Computed values

crystal  system  lab value  functional  electron effective mass [electron masses]
wurtzite gallium arsenide  -1.5% uniaxial deformation along [112̄0]  unstrained GaAs (phase not stated): electron mass = 0.067 m_e (isotropic)  DFT (LDA)  0.03